DFT results

| Crystal | Case | Theory | Remark | Smallest bond length between O of the adsorbate and Ir of the surface [angstrom] | O–O bond distance in the adsorbate [angstrom] |
|---|---|---|---|---|---|
| O2 adsorbed on Ir(111) precovered with 3.1 acac per nm² | 1.61 nm² cell, acac: acetylacetonate | rev-vdW-DF2 | the layer rearranges into a lower form than its reference; an adsorbed state may be short-lived; the layer has a lower arrangement that the search missed; the search may have missed a lower arrangement of the layer | 1.97 | 1.44 |